Simulation summary

Task: estimate the PBE result for ordered BeSe0.75S0.25 [P-43m] (-3% (111) biaxial strain).
Answer: min. optical phonon freq. at Γ (imag. as negative) 141.0 cm^-1 and average electronic part of the relative permittivity 5.922